DFT results

1. Sr2Zn2In2Cd3Ga in C2: HSE06 volume per atom 25 Å³/atom
2. GaNi2Zr2Sb in I-42d: PBEsol bulk modulus B 139 GPa